First-principles data

tetragonal Hg₃ZnSe₄(100) surface (space group I4̄2m, tetragonal), 6.0 Å thick film
functional: DFT-PBEsol
electron affinity χ: 4.65 eV

In₂Ga₄Te₅Se, Ga_{In}⁰ (next to 1 Ga, 2 Se and 1 Te) in a sheet, 36-atom simulation cell
functional: hybrid DFT (HSE06)
thickness t measured between outermost atomic centres: 5.410 Å
mean outward relaxation of the nearest neighbours around the defect: -0.166 Å
max. displacement of host atoms: 0.200 Å

orthorhombic SiSe₂ (space group Ibam, orthorhombic)
functional: DD-r²SCANH
calculated largest E_g near the Fermi energy: 3.345 eV
calculated occupied-unoccupied gap: 3.345 eV
measured: SiSe2 (phase not stated): band gap = 2.4 eV

Zr3C2 (space group Immm)
functional: DFT (LDA)
density of states N(E) averaged over approximately E_F ± 0.4 eV: 0.504 states/eV per atom

triclinic AgAuIn₂Te₈ (space group P1̄, triclinic)
functional: hybrid DFT (HSE06)
remark: doubtful: the cell and its end members may not have kept one structure
excess enthalpy over a mechanical mixture of C2/m AuInTe₄ and C2/m AgInTe₄: -1.054 meV atom⁻¹

triclinic MgPd₄As₂ (space group P1, triclinic), Va_{Mg}⁰ (12-fold site), 28-atom simulation cell
functional: DFT-PBEsol
density of states N(E) averaged over approximately E_F ± 0.4 eV: 0.419 states/eV per atom

monoclinic Pd₅Se(100) surface (space group C2/m, monoclinic), 3.8 Å thick film
functional: DFT (r2SCAN)
calculated E_gap: 0.00 eV

triclinic K₂H₂SSe (space group P1̄, triclinic)
functional: r²SCAN+D3(BJ)
orientationally averaged effective hole mass (harmonic average): 1.035 m_0